Simulation summary

| crystal | space group | system | functional | result |
|---|---|---|---|---|
| cobalt arsenide sulfide (CoAsS) | Pmn2₁ | - | HSE06 hybrid DFT | density of states within about 0.4 eV of the Fermi level 0.008 states/eV per atom |
| HfCo₂ | Fd3̄m | nickel-for-cobalt substitution, 1 out of 16 | GGA-PBEsol | density of states within about 0.4 eV of the Fermi level 1.265 states/eV per atom; spin polarisation near the Fermi level -15.52 %; largest spin moment on one atom 0.381 μB |